Compound & Case & Theory & Remark & E$_{diss}$ at 0 K [eV] \\
\hline
gas-phase dissociation ZnEt2(py)⁺ → ZnEt2⁺ + pyridine & py: pyridine & ωB97M-V//ωB97X-D3(BJ) & not checked against measurements & 1.71 \\
gas-phase dissociation AlMe2(acac)⁺ → AlMe(acac) + CH3⁺ & acac: acetylacetonato & ωB97M-V//ωB97X-D3(BJ) & not checked against measurements & 5.59 \\
rearranged CHF$_{2}$O⁺ → CHF$_{2}$⁺ + O (gas phase) & parent molecule: difluoromethoxy radical & ωB97M-V//ωB97X-D3(BJ) & not checked against measurements & 5.62 \\
the gas-phase dissociation AuF3⁻ → AuF2⁻ + F & - & ωB97M-V//ωB97X-D3(BJ) & not checked against measurements & 1.99 \\
unimolecular decomposition WFCl$_{4}$⁻ → F + WCl$_{4}$⁻ in vacuum & - & ωB97M-V//ωB97X-D3(BJ) & not checked against measurements & 5.32 \\
the gas-phase dissociation NiF(acac)⁺ → Ni(acac) + F⁺ & acac: acetylacetonato & ωB97M-V//ωB97X-D3(BJ) & not checked against measurements; a ground state's spin is unsure; spin-contaminated & 13.27 \\
gas-phase dissociation HfF(NMe2)⁻ → HfF⁻ + NMe2 & - & ωB97M-V//ωB97X-D3(BJ) & not checked against measurements & 4.15 \\
the gas-phase dissociation InMeCl⁻ → InCl + CH3⁻ & - & ωB97M-V//ωB97X-D3(BJ) & not checked against measurements & 2.67 \\
the gas-phase dissociation AlCl3(C2H4)⁻ → AlCl2(C2H4)⁻ + Cl & - & ωB97M-V//ωB97X-D3(BJ) & not checked against measurements & 4.15 \\
the gas-phase dissociation SnOBr⁺ (rearranged) → SnO + Br⁺ & - & ωB97M-V//ωB97X-D3(BJ) & not checked against measurements & 4.84 \\
gas-phase dissociation SiMe2(OSiH3)⁺ → SiMe(OSiH3)⁺ + CH3 & - & ωB97M-V//ωB97X-D3(BJ) & not checked against measurements & 4.18 \\
gas-phase dissociation TaCl3(OtBu)⁺ → TaCl2(OtBu) + Cl⁺ & - & ωB97M-V//ωB97X-D3(BJ) & not checked against measurements; spin-contaminated & 10.96 \\
the gas-phase dissociation AsH(NMe2)⁻ → As(NMe2) + H⁻ & - & ωB97M-V//ωB97X-D3(BJ) & not checked against measurements; a ground state's spin is unsure & 3.09 \\
formation of the F⁺ fragment ion from gaseous IrF$_{2}$(NH$_{2}$)⁺ by neutral loss of IrF(NH$_{2}$) & - & ωB97M-V//ωB97X-D3(BJ) & not checked against measurements; a ground state's spin is unsure & 12.15 \\
the gas-phase dissociation SbOCl2⁺ (rearranged) → SbOCl⁺ + Cl & - & ωB97M-V//ωB97X-D3(BJ) & not checked against measurements & 2.43 \\
gas-phase H-loss channel [CH$_{4}$]⁺ → [CH$_{3}$]⁺ + H & - & ωB97M-V//ωB97X-D3(BJ) & not checked against measurements & 1.72 \\
the gas-phase dissociation GeMe(OMe)2⁻ → Ge(OMe)2 + CH3⁻ & - & ωB97M-V//ωB97X-D3(BJ) & not checked against measurements & 2.91 \\
neutral loss of CoHF from rearranged gaseous CoHF$_{2}$⁺ yielding F⁺ & - & ωB97M-V//ωB97X-D3(BJ) & not checked against measurements & 13.06 \\
[Si(NH$_{2}$)]⁺ → [NH$_{2}$]⁺ + Si (gas phase) & - & ωB97M-V//ωB97X-D3(BJ) & not checked against measurements & 8.91 \\
gas-phase dissociation TaCl5(thf)⁻ → TaCl4(thf)⁻ + Cl & thf: tetrahydrofuran & ωB97M-V//ωB97X-D3(BJ) & not checked against measurements & 4.47 \\
gas-phase fragmentation of the AuBr$_{2}$⁻ anion to Br⁻ and neutral AuBr & - & ωB97M-V//ωB97X-D3(BJ) & not checked against measurements; includes a large, rough spin-orbit shift & 3.13 \\
the gas-phase dissociation Zn(OH)(Me-amd)⁻ → Zn(OH)⁻ + Me-amd & Me-amd: N,N'-dimethylacetamidinato & ωB97M-V//ωB97X-D3(BJ) & not checked against measurements; the ion is at best metastable; a dipole-bound anion wouldn't show in this basis & 1.79 \\
gas-phase dissociation Rh(Me-amd)(C2H4)⁺ → Rh(Me-amd)⁺ + C2H4 & Me-amd: N,N'-dimethylacetamidinato & ωB97M-V//ωB97X-D3(BJ) & not checked against measurements & 1.68 \\
gas-phase dissociation Se(tBu)Cl⁺ → SeCl + tBu⁺ & - & ωB97M-V//ωB97X-D3(BJ) & not checked against measurements & 0.73 \\
gas-phase dissociation RhCp(CO)(PF3)⁺ → RhCp(PF3)⁺ + CO & - & ωB97M-V//ωB97X-D3(BJ) & not checked against measurements & 1.66 \\
the gas-phase dissociation IrF(NH2)⁺ → IrF⁺ + NH2 & - & ωB97M-V//ωB97X-D3(BJ) & not checked against measurements & 3.92 \\
reaction Fe(CO)$_{3}$(N$_{2}$)⁺(g) → Fe(CO)$_{2}$(N$_{2}$)(g) + CO⁺(g) & - & ωB97M-V//ωB97X-D3(BJ) & not checked against measurements; the double hybrid and the other functionals disagree; far from the other functionals; a ground state's spin is unsure & 8.95 \\
reaction SeH(CF$_{3}$)⁺(g) → SeH(g) + CF$_{3}$⁺(g) & - & ωB97M-V//ωB97X-D3(BJ) & not checked against measurements & 1.69 \\
gas-phase dissociation Zr(NMe2)4⁻ → Zr(NMe2)3⁻ + NMe2 & - & ωB97M-V//ωB97X-D3(BJ) & not checked against measurements; the ion is at best metastable & 3.32 \\
gas-phase dissociation AlMe3(PMe3)⁺ → AlMe2(PMe3) + CH3⁺ & - & ωB97M-V//ωB97X-D3(BJ) & not checked against measurements & 5.70 \\
gas-phase dissociation CF3CH=CF2⁻ → CF3CHCF⁻ + F & parent molecule: 1,1,3,3,3-pentafluoropropene & ωB97M-V//ωB97X-D3(BJ) & not checked against measurements & 3.11 \\
gas-phase dissociation BMe(OH)⁺ → BMe⁺ + OH & - & ωB97M-V//ωB97X-D3(BJ) & not checked against measurements & 7.83 \\